Computed values

Q: What does TPSS give for rhombohedral scandium aluminate in R3?
A: The calculated Eg (direct) is 4.715 eV.

Q: What does GW (G0W0@PBE) give for GeSi3C4 in P3m1 (on the lattice of SnSi3C4)?
A: The calculated Eg (direct) is 4.058 eV.

Task: estimate the DFT (LDA) result for tetragonal ordered PbHf₀.₅Ti₀.₅O₃ in P4mm.
Answer: calculated Eg (direct) 1.804 eV

Q: What does DFT-PBEsol give for monoclinic ordered Mg₀.₂₅Cd₀.₅Zn₀.₂₅O in Pm (+1.8% shear deformation between [100] and [010])?
A: The calculated Eg (direct) is 0.474 eV.